MACE-MPA-0 (machine-learned potential) gives trigonal PbAl<sub>2</sub>Si<sub>2</sub>O<sub>8</sub> (P-3) a VRH shear modulus G of 37.21 GPa, an E<sub>VRH</sub> of 97.58 GPa, a single-crystal elastic constant C11 of 160.5 GPa, a single-crystal elastic constant C12 of 67.66 GPa, a single-crystal elastic constant C13 of 50.13 GPa and a single-crystal elastic constant C33 of 127.5 GPa.
PBEsol gives tetragonal CaLa<sub>2</sub>In (P4/mmm) a resistivity–mean free path product in the basal plane of 13.53 10⁻¹⁶ Ω m² and a product of resistivity and electron mean free path along the c direction of 29.42 10⁻¹⁶ Ω m².
r2SCAN predicts that alpha-VIr (Cmmm) has a λ<sub>e</sub>-ph of 0.195 and an electron mean free path at 300 K of 13.20 nm.
r2SCAN predicts that monoclinic Ni<sub>4</sub>Au (C2/m) (at the lattice parameters of Pt<sub>4</sub>Au) has a nearest-neighbor distance averaged over all atoms of 2.559 angstrom and a mean Ni-site bond distance (CN = 12) of 2.756 angstrom.